{"formula": "GaAsP₂Te₆", "sg": "P2₁", "xc": "rev-vdW-DF2", "average distance from the Te site to the atoms in its nearest-neighbour shell [Å]": 2.624}
{"formula": "V3Te4", "sg": "C2/m", "xc": "PBEsol", "average distance from the Te site to the atoms in its nearest-neighbour shell [Å]": 2.705}